We ran optB88-vdW//rev-vdW-DF2 on an adlayer of CO on Al/Cu-terminated θ-CuAl2(101) (1.41 nm² cell) (remark: not checked against measurements; the surface itself rearranges; at best metastable in rev-vdW-DF2) and found that its average chemisorption or physisorption energy per adsorbate at 14.9 per nm², negative if bound is -0.60 eV.